{"compound": "CCHCHCHC adsorbed on Si-terminated TiSi(210) (axes b < c < a)", "method": "rev-vdW-DF2", "shortest bond from adsorbate C to surface Si [Å]": 1.84, "shortest bond from adsorbate C to surface Ti [Å]": 1.96, "longest C-C bond length within the adsorbate [Å]": 1.42, "longest C-H bond length within the adsorbate [Å]": 1.10}
{"compound": "CF adsorbed on Si(111), with one H on each top Si atom", "system": "coverage 0.87 per nm², reacted: CHF (with H from the surface, on Si)", "method": "r²SCAN+rVV10", "shortest bond from adsorbate C to surface Si [Å]": 1.85, "shortest bond from adsorbate C to surface H [Å]": 1.09}
{"compound": "Mo(acac)3 on Mo(110) with 11.4 preadsorbed Si atoms per nm²", "system": "1.75 nm² cell, acac: acetylacetonate", "method": "rev-vdW-DF2", "shortest bond from adsorbate C to surface Si [Å]": 1.96, "shortest bond from adsorbate O to surface Si [Å]": 1.74, "longest C-C bond length within the adsorbate [Å]": 1.53, "longest Mo-O bond length within the adsorbate [Å]": 2.21, "longest C-O bond length within the adsorbate [Å]": 1.50}
{"compound": "CCHCHCHC adsorbed on Ru/Si-terminated CsCl-type RuSi(110) precovered with 14.4 Si per nm²", "system": "0.97 nm² cell", "method": "rev-vdW-DF2", "remark": "the surface itself rearranges", "shortest bond from adsorbate C to surface Si [Å]": 1.84, "longest C-C bond length within the adsorbate [Å]": 1.47, "longest C-H bond length within the adsorbate [Å]": 1.10}
{"compound": "atomic C adsorbate on the Si termination of NbSi2(10-12) after preadsorption of O to an areal density of 11.7 atoms/nm²", "system": "supercell area of 1.53 nm²", "method": "rev-vdW-DF2", "remark": "the surface itself rearranges; the layer has a lower arrangement that the search missed; may include a further rebuilding of the surface", "shortest bond from adsorbate C to surface Si [Å]": 1.80, "shortest bond from adsorbate C to surface Nb [Å]": 2.09}
{"compound": "Zr(cyclo[CCHCHCHCH])Cl3 adsorbed on Si-terminated ZrSi2(021) (axes c < a < b)", "method": "rev-vdW-DF2", "shortest bond from adsorbate C to surface Si [Å]": 1.92, "shortest bond from adsorbate C to surface Zr [Å]": 2.65, "longest Zr-C bond length within the adsorbate [Å]": 2.53, "longest C-C bond length within the adsorbate [Å]": 1.45, "longest Zr-Cl bond length within the adsorbate [Å]": 2.39}
{"compound": "CH3 adsorbed on a Co/Si-terminated CoSi(100) slab already carrying 0.6 iPr-dad per nm²", "system": "1.56 nm² cell, iPr-dad: 1,4-diisopropyl-1,4-diazabutadiene", "method": "rev-vdW-DF2", "shortest bond from adsorbate C to surface Si [Å]": 1.93, "shortest bond from adsorbate C to surface Co [Å]": 2.36, "shortest bond from adsorbate H to surface Co [Å]": 1.83, "longest C-H bond length within the adsorbate [Å]": 1.16}